{"compound": "Si–H bond scission by HF(aq) in the Si(SiH3)3–H cluster model of Si", "system": "no additional explicit waters, 1 M etchant, direct pathway without adduct formation", "method": "LC-ωPBE-D3(BJ)/SMD//B3LYP-D4", "remark": "this method missed its lab check", "reactant-complex free energy at 25 °C, referenced to the free reactants [kJ/mol]": 16.0, "free energy change at 25 °C from the separate reactants to the transition state for Si-F bond making, Si-H bond breaking and H transfer [kJ/mol]": 179.1, "Gibbs free energy of the product complex relative to the separated reactants at 25 °C [kJ/mol]": -49.7}
{"compound": "hydroxylated monoclinic HfO2(001), with 7.6 bridging OH per nm²", "system": "C atom (in C5HF6O2; bonded to H and 2 C) of reacted hexafluoroacetylacetone (enol) (split into C5HF6O2 (on Hf) and H (on O)), coverage 0.95 per nm²", "method": "r2SCAN ΔSCF on r2SCAN+rVV10 geometries", "remark": "its lab check passed, but had no case like this; other products may be lower", "binding energy E_b of the carbon 1s level with respect to the vacuum level of the surface without adsorbates (calibrated to one measured line) [eV]": 289.82}
{"compound": "the reaction SiH3CH3* → SiH2CH3* + H* on Si-terminated C54-TiSi2(111) precovered with 1.7 C6H6 per nm²", "system": "1.82 nm² cell", "method": "rev-vdW-DF2", "Si–H distance in the transition state, breaking bond [angstrom]": 1.62, "abs(ν_imag) at the TS, rigid slab [cm-1]": 29, "net Bader charge of the adsorbate at the transition state [e]": -0.19, "change in forward activation energy on including zero-point energy [eV]": 0.03}
{"compound": "amorphous InGaO_x (In/Ga = 1/2)", "system": "O atom (bonded to 3 Ga; 3.42 Å from the defect) at interstitial H (charge -1; as a hydroxyl; nearest metals Ga at 2.5 Å, In at 2.7 Å, Ga at 3.1 Å, In at 3.2 Å and Ga at 3.2 Å)", "method": "LAK on r2SCAN geometries", "remark": "such values missed their lab check; a learned potential made the glass; the structure isn't a minimum in HSE06; metals trap two of the electrons, and in HSE06 such forms are almost never as stable as charge +1; includes a lasting rearrangement of the glass", "¹⁷O NMR quadrupolar coupling parameter C_Q [MHz]": 5.50}
{"compound": "InAl3As4", "space_group": "P-43m", "system": "ruthenium substituting for aluminum, ordered phase of the alloy, optimal growth conditions for incorporation, chemical potentials of -0.6 eV (Ru) and -0.88 eV (Al) relative to their elemental references", "method": "r2SCAN with HSE06 band edges", "remark": "not checked against measurements", "formation energy (charge -3, Fermi level at VBM) [eV]": 8.87, "defect formation energy at mid-gap [eV]": 2.59}
{"compound": "GaN(0001) with 75% of the surface Ga atoms terminated by OH and 25% by H2O, after adsorption of 5.7 HCl/nm²", "system": "1.05 nm² slab cell", "method": "RPBE//r2SCAN+rVV10", "remark": "a rebuilt layer, which a real surface needn't reach; the polar slab has an unscreened field; the starting surface has a lower form", "vacuum-level shift ΔE_vac from the unmodified surface, with the slab-interior potential as reference [eV]": 1.38}
{"compound": "bare GaAs(110)", "system": "Pt atom (bonded to 4 C, and to As of the surface) of intact adsorbed Pt(MeCp)Me3, coverage 0.74 per nm²", "method": "r2SCAN ΔSCF on r2SCAN+rVV10 geometries", "remark": "not checked against measurements; partly dissociated, with a bond stretched by over 18%; less sure for a transition metal in a compound", "core-level Pt 4f7/2 binding-energy shift (relative to Pt bonded to 8 C in gaseous Pt(MeCp)Me3) [eV]": -0.65, "initial-state part of the Pt 4f7/2 shift (relative to Pt bonded to 8 C in gaseous Pt(MeCp)Me3) [eV]": 0.89, "final-state (screening) part of the Pt 4f7/2 shift (relative to Pt bonded to 8 C in gaseous Pt(MeCp)Me3) [eV]": -1.54}
{"compound": "polar orthorhombic (Pca21) Hf0.5Zr0.5O2 with Mg on 3.12% of the cation sites and Ta on 6.25% of the cation sites", "system": "stress-free, one quasi-random Zr15Hf14Ta2MgO64 cell", "method": "DFT (LDA)", "remark": "not checked against measurements", "a-axis length [angstrom]": 5.189, "cell length b [angstrom]": 4.982, "lattice constant c [angstrom]": 5.005}
{"compound": "SiC", "space_group": "F-43m", "system": "Al interstitial at the C-core 90° Shockley partial dislocation, Burgers vector 1/6⟨112⟩, line along ⟨110⟩, glide plane (111), core structure: glide set, with the double-period reconstruction, one defect per 12.3 Å of line", "method": "DFT (r2SCAN)", "remark": "not checked against measurements", "(+1/-1) transition level above the bulk valence band maximum for the defect at the dislocation core [eV]": 1.56}
{"compound": "clean rutile TiO2(110) surface", "system": "C atom (in C2H6Al; bonded to 3 H and Al; C-Al 1.98 Å) of the adsorbed product of the step AlMe3 → AlMe2* + Me*, adsorbed at an areal density of 0.87/nm²", "method": "r2SCAN+rVV10", "remark": "the product may have lower forms", "length of the shortest carbon–hydrogen bond [angstrom]": 1.09, "length of the longest carbon–hydrogen bond [angstrom]": 1.10, "height relative to the topmost heavy atom of the surface before adsorption [angstrom]": 1.7}
{"compound": "amorphous InGaO_x (In/Ga = 1/5)", "system": "O atom (neighbours Ga at 1.84 Å (which has 4 O), Ga at 1.98 Å (3 O), In at 2.22 Å (6 O); 3.14 Å from the defect) at an O vacancy (charge 0; the missing O was bonded to 1 In and 2 Ga; nearest metals In at 1.8 Å, Ga at 1.8 Å, Ga at 3.0 Å, Ga at 3.1 Å and Ga at 3.5 Å)", "method": "LAK ΔSCF on r2SCAN geometries", "remark": "not checked against measurements; a learned potential made the glass", "O 1s BE shift vs. mean O BE of the defect-free film [eV]": -0.34}
{"compound": "Ag at the coincidence boundary between Ru (0001) and trigonal α-quartz SiO2 (0001) terminated by O", "system": "solute substitution for Ru at a distance of 0.7 Å from the interface plane, one solute per 0.82 nm², 13:4 surface-cell coincidence, 13.9° rotation, strain on SiO2 -0.9% and -0.9%", "method": "DFT (r2SCAN)", "remark": "not checked against measurements; an idealized interface, with no sites tried inside the SiO2", "E_seg relative to a substitutional site in bulk Ru (negative if bound) [eV]": -1.31}
{"compound": "the reaction Rh(CH2CHCH2)(CO)2* → Rh(CO)2* + CH2CHCH2* on Si-terminated MnP-type RhSi(011) (axes b < a < c) precovered with 12.6 H per nm²", "system": "1.58 nm² cell", "method": "optB88-vdW//rev-vdW-DF2", "remark": "the same calculation in rev-vdW-DF2 missed its lab check on clean surfaces' barriers; the layer rearranges into a higher form than its reference, and a lower one may exist; the surface itself rearranges; only an estimate, as no saddle converged", "E_a from the adsorbed reactant [eV]": 0.40}
{"compound": "amorphous phase of In-Ga-Zn-O with 4:1:1 cation stoichiometry", "system": "12 O atoms (those within 4 Å of the defect) at an O vacancy (charge +2; the missing O was bonded to 3 In; nearest metals In at 2.3 Å, In at 2.4 Å, In at 2.8 Å, In at 3.6 Å and In at 3.6 Å)", "method": "DFT (r2SCAN)", "remark": "not checked against measurements; a learned potential made the glass; includes a lasting rearrangement of the glass; without the cell's charged background, about 0.2 eV higher per unit of positive charge", "mean initial-state chemical shift in O 1s binding energy with respect to the same sites in the defect-free host [eV]": 0.35}
{"compound": "near-interfacial C DB (three back bonds to Si) with added H in model 4 of a stack of SiO2 on {0001}-oriented 4H-SiC", "system": "d = 0.9 Å into 4H-SiC, interface 2: SiO2/C-face 4H-SiC(000-1)", "method": "DFT (r2SCAN)", "remark": "one site in one model; this method missed its lab check", "C-H bond length, charge state 0 [angstrom]": 1.095, "harmonic-approximation C-H stretch wavenumber ν̃ at q = 0 [cm-1]": 3049, "anharmonic C-H stretch vibration wavenumber, q = 0 [cm-1]": 2931, "harmonic ω(C-D) at charge state 0 [cm-1]": 2239, "ν_anh(C-D), charge 0 [cm-1]": 2174}
{"compound": "a-GeSe2", "system": "reaction Ge-Se + HBr → Ge-Br + H-Se of one molecule with one Ge-Se bond, at one 2.51 Å bond picked as typical, with the attacked Ge bonded to 3 Se and 1 Ge, and the leaving Se to 3 Ge at angles of 105° and 111° to the bond, at the transition state", "method": "r2SCAN+rVV10", "remark": "a learned potential made the glass; the highest of 2 saddles; a higher saddle may lie on the way", "imaginary vibrational frequency with the remaining glass atoms frozen [cm-1]": 646, "distance of the departing selenium atom from the attacked germanium atom [angstrom]": 3.89, "distance from the molecule-derived Br to the attacked Ge site [angstrom]": 2.38, "d(Br_molecule–H_transferred) [angstrom]": 2.93, "distance of the transferred hydrogen atom from the leaving selenium atom [angstrom]": 1.68}